DFT results

At the VASP (HSE06 on PBE+U geometries) level, the Cd center in 10-nm-thick Ga₁₇In₁₉N₃₆ shows a log10 of the nonradiative SRH lifetime of -5.11 s.